Computed values

| compound | space group | functional | MLIP adsorption energy E_ads of N at the MLIP-relaxed geometry [eV] |
|---|---|---|---|
| (10-11) hexagonal SmRh3B2 surface | P6/mmm | PET-MAD, on a structure that it relaxed and DFT didn't | -1.80 |
| (001) tetragonal LiFeP surface | P4/nmm | learned potential, on a structure that it relaxed and DFT didn't | 0.84 |